C4H6AuF6N2P in Pa-3, no. 205, +2% uniaxial strain along [110]; HSE06+D3(BJ) (remark: doubtful: the cells may differ in a second way, such as a distortion that only some of them made, so their differences needn't come from the stated change); calculated direct band gap 5.937 eV
CaRuFeGe2 in I-4m2; r2SCAN; magnetic moment per atom 0.50 μB per atom
ZrMo7 intermetallic in P4/mmm, no. 123; EAM (force field); bulk modulus B 255 GPa
magnesium cadmium zinc selenide (MgCdZn4Se6) in P3m1, no. 156; SevenNet-l3i5 (machine-learned potential); shear modulus (VRH average) 17.57 GPa; VRH-averaged elastic modulus E 47.22 GPa; c11 77.06 GPa; c12 37.27 GPa; c13 33.72 GPa; c33 91.73 GPa
K2Sc2As2O in I4/mmm, no. 139; r2SCAN+rVV10; enthalpy of formation -1.76 eV per atom
cubic Mn3Ga in Fm-3m, no. 225, +3% biaxial strain in the (111) plane, other dimensions held; r2SCAN-L; mean density of states in a window of roughly ±0.2 eV centred on E_F 0.598 states/eV per atom; average Fermi velocity 2.296 10⁵ m/s; largest atomic spin magnetic moment 3.277 μ_B [measured: unstrained Mn3Ga (D0_22, I4/mmm): ordered moment 3.29 μB (for Mn, 2b site, total magnitude, tilted 21 deg from c-axis, neutron diffraction)]
C14H8Se2 in P21/c, no. 14, +1% biaxial strain in the (100) plane; LDA; calculated E_g 2.34 eV
potassium sodium tantalum oxide (KNaTa2O6) in Amm2, no. 38; LDA; calculated direct band gap 2.272 eV
FeCo2Te4 in C2/m; PBEsol; average Co-site bond length (7 nearest neighbors) 2.571 Å
NbCr3CN3 in P3m1, no. 156; PET-OMat-S (machine-learned potential); lowest zone-center optical phonon frequency (negative if imaginary) 141.5 cm⁻¹
molybdenum(III) chloride in Pm-3m, no. 221, at 1 GPa; PBEsol; mean density of states in a window of roughly ±0.2 eV centred on E_F 1.124 states/eV per atom; average Fermi velocity 4.079 10⁵ m/s
B1 thallium monochloride, -2% biaxial strain in the (110) plane; GAM; static k value 18.4 [measured: unstrained TlCl (Pm-3m): static permittivity 32.2 (293 K, at 1 to 100 kHz)]
CuAgSc2S3Te in Cm, no. 8; r2SCAN; directionally averaged hole effective mass (harmonic mean) 0.860 m0
Ta4TiVFe2 intermetallic in P4/mmm, no. 123; HSE06 (remark: doubtful: a missing or small moment may come from starting with too little spin, or none); mean density of states in a window of roughly ±0.2 eV centred on E_F 0.413 states/eV per atom
Hf2Ni3Cu3 in R32, on the lattice of Ti2Ni3Cu3; r2SCAN; calculated E_g 0.00 eV
FeCo2Al in P4/mmm; PBEsol; lowest zone-center optical phonon frequency (negative if imaginary) 161.8 cm⁻¹
C4H5N3O5 in P-1, no. 2, -0.75% biaxial strain in the (001) plane; r2SCAN+D3(BJ); calculated direct band gap 2.848 eV
rhombohedral BiAlO3 in R3c, -2.4% uniaxial strain along [11-20]; PET-MAD-S 1.6 (machine-learned potential); V/N 11.0 A^3/atom
elemental chlorine in Cmce, no. 64, at 1.5 GPa; LDA; lowest zone-center optical phonon frequency (negative if imaginary) 36.31 cm⁻¹
TiAl2 intermetallic in Cmcm, no. 63; r2SCAN; mean density of states in a window of roughly ±0.2 eV centred on E_F 0.670 states/eV per atom
Al4CN2O in I-42m, no. 121; MS2; V/N 10.9 A^3/atom
Y4Pt4Ga intermetallic in C2/m, no. 12; SevenNet-0 (machine-learned potential) (remark: without LO-TO splitting); highest optical phonon frequency at Γ 201 cm⁻¹
Hg2SeTe in I212121, no. 24; r2SCAN; ΔE relative to the P-4m2 ordered structure (33% unlike pairs) -1.992 meV/atom
Li12As2BiP in Imm2, no. 44, -2.4% uniaxial strain along [010]; PBEsol; V/N 16.4 A^3/atom